First-principles data

rock-salt HfC (space group Fm-3m); DFT-r2SCAN; Poisson's ratio (Hill average) 0.189; longitudinal speed of sound in a polycrystal 6.388 km/s; transverse speed of sound in a polycrystal 3.958 km/s; elastic Debye temperature 560.7 K [measured: Poisson's ratio 0.18 (298 K), Debye temperature 552 K (NaCl type, from elastic constants)]
InAl4AsSb4 (space group I-4), at 1 GPa; PET-OMat-S (machine-learned potential); volume 29 Å³ per atom